DFT results

DFT (PBEsol) run on Ge1 La1 Ni1 (space group #194), (11-20) face, 6.2 Å thick finished: DOS near EF (about ±0.2 eV) = 1.116 states/eV per atom
DFT (PBEsol) run on P1 Sb1 Sr2 Zn1 (space group #46) finished: excess enthalpy over a mechanical mixture of Ibam Sr2ZnSb2 and Ibam Sr2ZnP2 = 37.25 meV/atom